First-principles data

Formula, Symmetry, Method, Bulk modulus [GPa]
Cd2Cs5Tl11, Amm2, DFT (r2SCAN), 13
Cu2LiP2Th, P-3m1, DFT (r2SCAN), 62
CuNi2Zr, Pmmn, DFT (r2SCAN), 171
AuLaSi2Zn4, P4/mmm, DFT (r2SCAN), 94